First-principles data

Crystal; Space group; Theory; k²_max (thickness-shear mode) [%]; Highest transverse thin-film piezoelectric coefficient e31,f [C m⁻²]; Highest figure of merit for piezoelectric energy harvesting [GPa]
CoAsO₄; I4₁md; r²SCAN+U; 0.6; 0.40; 1.3
ScIn(PO4)2; I-4m2; r2SCAN; 0.9; 0.32; 1.2
SbB₃O₆; C2; r2SCAN; 15.7; 0.59; 3.0
IrSbTe; P213; r2SCAN; 0.1; 0.17; 0.1
MgZn₄O₅; P3m1; r2SCAN; 16.7; 1.34; 21.1
SrCaV₂O₆; Pmc2₁; PBEsol+U; 0.5; 0.98; 1.7
SrGe₆N₈; Imm2; r2SCAN; 11.5; 1.05; 6.4
CdSe; P6₃mc; r²SCAN+rVV10 and r²SCAN; 2.4; 0.29; 1.0
Bi₁₃O₂₀; I23; r²SCAN and HSE06; 4.8; 1.09; 2.2
catamarcaite Cu₆GeWS₈; -; r2SCAN; 0.0; 0.02; 0
BaCoRhO6; P1; r²SCAN+U and HSE06; 1.2; 0.55; 1.7
Zn₂SnSiN₄; Pmn2₁; r2SCAN; 3.3; 0.77; 5.9
MgMn5O8; I-4m2; r²SCAN+U and HSE06; 0.1; 0.06; 0.03
Dy₃BeCrS₇; P6₃; r²SCAN and HSE06; 1.9; 0.52; 2.0
CdInPSe; R3m; r²SCAN+rVV10 and r²SCAN; 0.6; 0.15; 0.2
Mg₅TeSe₄; I4̄m2; r²SCAN+rVV10 and r²SCAN; 3.5; 0.24; 0.9
Co₃TeO₆; R3; r²SCAN+U and HSE06; 1.0; 0.33; 1.3
Mg₂MnTaO₆; P1; r²SCAN+U and HSE06; 3.4; 1.21; 8.3
Sr₂MgAs₂; Cmc2₁; r²SCAN+rVV10 and r²SCAN; 5.9; 0.60; 2.9
ZnBeSe₂; Cm; r2SCAN; 0.4; 0.12; 0.18
CrGeON; Pmc21; r²SCAN and HSE06; 3.8; 0.67; 5.0
Ag₅AuF₄; Cm; r2SCAN; 0.9; 0.23; 0.57
CdZnTe₂; R3m; r²SCAN+rVV10 and r²SCAN; 0.0; 0.04; 0
hexagonal TbInO₃; P6₃cm; r2SCAN; 0.0; 0.05; 0.02